| Crystal | Functional | Remark | Physisorption binding energy Eb (negative for a bound state) [eV] |
|---|---|---|---|
| one HF molecule on free-standing graphene with a V2 defect whose 4 edge carbons are exchanged for N | HSE06-D3(BJ) on r2SCAN+rVV10 geometries | r2SCAN+rVV10 missed its lab check on the few such cases measured | -0.590 |